| Formula | Space group | Case | Functional | Remark | Result |
|---|---|---|---|---|---|
| Ta2Nb4C3N3 | P-3m1 | O substituting for N (next to 6 Ta), 1 in 12 | r²SCAN | - | average DOS within approximately ±0.4 eV of the Fermi level 0.307 states/eV per atom |
| PdZrWSe6 | Cm | sheet, 1 layer | rVV10 | - | energy of cleavage 0.47 J/m^2 |
| Zr6FeSi2 | P31m | Si-site Pb (Pb_Si), 1 in 6 | HSE | doubtful: the cells may differ in a second way, such as a distortion that only some of them made, so their differences needn't come from the stated change | substitutional energy 0.78 eV |
| Ru2Co5 | R-3m | - | r²SCAN+rVV10 | doubtful: it includes the strain energy of another functional's geometry | formation energy per atom 0.13 eV atom⁻¹ |